DFT results

When Ni₂O₅S (space group #12) (at a temperature of 300 K) is calculated with r2SCAN+U, the percentage contribution of four-phonon processes to the scattering of heat-carrying phonons is 26 and the percentage of lattice thermal conductivity from wave-like tunnelling is 19. When Mn2As (space group P4/nmm) is calculated with r2SCAN with spin–orbit coupling, the magneto-crystalline anisotropy energy density K_MCA is -0.32 MJ/m³ and the anisotropy energy E_ani is -0.047 meV per magnetic atom.